With HSE06, we obtain for a Bi_Ge center (site 1 of 2) in Y8Ge5Te [I-4] (substituted fraction x = 1/10) a mean density of states in a window of roughly ±0.4 eV centred on EF of 0.654 states/eV per atom. Calculations on a 2D form of 1T-cobalt diselenide (1L nanosheet) with HSE06 yield a mean density of states in a window of roughly ±0.2 eV centred on EF of 0.315 states/eV per atom. With WC, we obtain for Pt substituting for Nb in Nb2O5 [C2/m] (1 in 8) a total magnetic moment per cell of 1 μ_B and a largest on-site spin moment of 0.438 μ_B. Calculations on the (100) surface plane of aluminum sulfide (Al2S3) [C2/m] (film thickness 14.9 Å) with HSE12 yield a theoretical minimum direct band gap of 3.122 eV. Experiment gives bulk Al2S3 (α, P61) a band gap of 4.1 eV (300 K). With PBEsol, we obtain for Sr12Ag3Pt intermetallic [R-3] a V/N of 43.9 A^3/atom. Calculations on a neutral C vacancy (site 2 of 2) in TiMoC [R3m] (24-atom cell) with LDA yield a mean density of states in a window of roughly ±0.4 eV centred on EF of 0.768 states/eV per atom. With SevenNet-l3i5 (machine-learned potential), we obtain for V substituting for Ta (site 1 of 2) in 4Hb-TaS2 [P63/mmc] (1 in 12) (remark: doubtful: it includes the strain energy of another functional's geometry) an energy of substitution of 0.43 eV. With MS1, we obtain for an Au_Ag center (6-fold site) in Ag4TeO4S [P213] (substituted fraction x = 1/16) (remark: doubtful: it includes the strain energy of another functional's geometry) an energy of substitution of 0.37 eV. With PET-MAD-S 1.6 (machine-learned potential), we obtain for Hf4NbMoC4N2 [C2] a V/N of 11.6 A^3/atom. Calculations on a neutral O vacancy (site 1 of 6) in MgZnSn3O8 [Cm] (26-atom cell) with r2SCAN yield a mean radial displacement of the defect's first coordination shell (positive outward) of 0.030 Å and a largest host-atom relaxation distance of 0.305 Å. With PBEsol, we obtain for V3GeO8 [Immm] a reflectance at 589 nm of 22.63 %, a n(589 nm) of 2.795, a k (589 nm) of 0.216, a n(193 nm) of 2.318 and a k (193 nm) of 1.325. With vdW-DF, we obtain for Zr2Ni2Sn intermetallic [P42/mnm] a mean density of states in a window of roughly ±0.4 eV centred on EF of 0.575 states/eV per atom. Calculations on the (100) surface plane of hafnium silicide Hf3Si2 [P4/mbm] (film thickness 7.0 Å) with r2SCAN yield an average nearest-neighbor distance of 2.605 Å, a slab thickness d between the centres of the outermost atoms of 5.644 Å and a minimum atomic pair distance r_min of 2.416 Å. Calculations on a V_I⁰ center (3-fold site) in vacancy-ordered double perovskite rubidium hexaiodotellurate [P4/mnc] (periodic cell with 36 atoms) with r²SCAN+D4 yield a total magnetic moment per cell of 1 μ_B and a largest on-site spin moment of 0.382 μ_B. With r2SCAN, we obtain for the tantalum iridium boride Ta2IrB2 [P4/mbm] a cell length a of 5.729 Å and a cell length c of 3.648 Å. With HSE06, we obtain for the (11-20) surface plane of Rh3NiAl6 intermetallic [P3m1] (film thickness 4.1 Å) an E_vac − EF of 4.57 eV.